LiHg2BSe4 [I-4], ε_biax = -1.5% in the (001) plane by HSE06 -> atomic volume 22.7 A^3/atom
BeMgSn2P4 [I-42m], keeping the BeMgSn2As4 lattice by PBE0 -> calculated Eg (direct) 1.827 eV
PbCaF4 [I41/amd] by PET-MAD-S 1.6 (machine-learned potential) -> GH 29.45 GPa, modulus of elasticity (Hill average) 78.41 GPa, second-order elastic constant C11 127.9 GPa, second-order elastic constant C12 57.91 GPa, second-order elastic constant C13 51.53 GPa, second-order elastic constant C33 120.2 GPa
Ti5TaIr2 [P-4m2] by TM -> E_f -0.53 eV per atom
Si2Ge3C [Imm2] by r2SCAN (remark: without LO-TO splitting) -> highest optical phonon frequency at Γ 651 1/cm
HfSnGe2O8 [I-4] by HSE12s -> calculated Eg (direct) 4.655 eV
LiNaAlGaS4 [I-4] by PBEsol -> calculated VBM–CBM gap 3.16 eV
Tl2H2I3Br [Fmm2], ε_biax = -0.5% in the (001) plane by PBEsol -> atomic volume 30.4 A^3/atom
Rb2CdZn2O4 [C2/m] by r2SCAN (remark: doubtful) -> hole eff. mass (directional harmonic avg.) 1.692 m0
W3TaSi8 [P4/mmm] by PBEsol -> near-Fermi-level density of states (DOS, window half-width ≈ 0.4 eV) 0.183 states/eV per atom, GH 184.4 GPa, modulus of elasticity (Hill average) 433.3 GPa, second-order elastic constant C11 384.8 GPa, second-order elastic constant C12 150.9 GPa, second-order elastic constant C13 102.2 GPa
SrYAl4 [F-43m] by SevenNet-l3i5 (machine-learned potential) -> atomic volume 21.8 A^3/atom
CoMn [Pm-3m] by r2SCAN-L -> calculated VBM–CBM gap 0.00 eV
GaBNP [P3m1], under 2 GPa pressure by PET-MAD-S 1.6 (machine-learned potential) -> mean phonon thermal conductivity κph at a temperature of 300 K 131.5 W m-1 K-1, basal-plane (⊥ c) lattice thermal conductivity at T = 300 K 154.6 W m-1 K-1, phonon thermal conductivity along the c-axis at 300 K 85.44 W m-1 K-1, Tr(κL)/3 at 300 K with zero isotopic mass variance 141.3 W m-1 K-1
Zr8Co2NiPd [P422] by HSE06 -> atomic volume 18.6 A^3/atom
BaRaSe2 [P4/mmm], superlattice with 1/1 periodicity by PBEsol -> E_f -1.98 eV per atom
Si3C [Imm2], -4.5% (001) biaxial strain, out-of-plane dimension fixed by Tersoff (force field) (remark: without LO-TO splitting) -> highest optical phonon frequency at Γ 1508 1/cm
CuGa2AsS2 [I-4m2] by PET-MAD-S 1.6+D3(BJ) (machine-learned potential) -> E_f -0.62 eV per atom
Pb4S2SeTe [P4mm], under uniaxial strain of +4.5% in the [100] direction by rev-vdW-DF2 -> ΔE vs. the undeformed cell 9.792 meV/atom, uniaxial normal stress (compression negative) 2.286 GPa
AlBr2I [P-1], under 2 GPa pressure by rVV10 (remark: without LO-TO splitting) -> highest optical phonon frequency at Γ 438 1/cm
TiSiC2 [R3m], under 4.5 GPa pressure by PBEsol on HSE06 bands + spin-orbit coupling (remark: doubtful) -> one-third of the trace of the electron mobility tensor at 300 K 75.04 cm² V⁻¹ s⁻¹, in-plane (basal) electron mobility at 300 K 78.16 cm² V⁻¹ s⁻¹, electron mobility along the c axis at 300 K 68.79 cm² V⁻¹ s⁻¹
CsKIn2Pb2 [P4mm] by SevenNet-0 (machine-learned potential) -> lowest zone-center optical phonon frequency (negative if imaginary) 23.82 1/cm
MgAl4As4Se [R3m], keeping the CdAl4As4Se lattice by LDA -> calculated VBM–CBM gap 1.28 eV
ordered Hf0.5Ti0.5O2 [I41md] by DD-PBE0+SOC -> calculated Eg (direct) 4.317 eV
ordered HgSe0.75Te0.25 [R3m], ε_biax = +2.4% in the (11-20) plane by r2SCAN -> atomic volume 31.7 A^3/atom